Computed values

When a F$_{\mathrm{O}}$-v$_{\mathrm{O}}$ pair in α-aluminum(III) oxide (charge 0, spin 1/2, about C1 symmetry, nucleus: Al with 4 O at 1.84 to 1.97 Å and 1 F at 2.07 Å, 2.62 Å from the atom with the most spin) is calculated with DD-PBE0 on HSE06 geometries (remark: the isotropic part lacks core polarization), the ²⁷Al isotropic hyperfine coupling constant is 714 MHz and the axial part b of the aluminum-27 hyperfine interaction (A∥ = A$_{iso}$ + 2b) is 25.4 MHz.